DFT results

HSE06 gives a lanthanum-site vacancy (V_{La}) in hexagonal lanthana (charge -2, spin 1/2, about Cs symmetry, nucleus: La with 7 O at 2.33 to 2.78 Å, 2.78 Å from the atom with the most spin) (remark: this charge is never the stable one; the state is in doubt; the isotropic part lacks core polarization) a ¹³⁹La isotropic hyperfine coupling constant of -1.17 MHz and a lanthanum-139 axial hyperfine parameter b (with A∥ = a + 2b) of 4.54 MHz.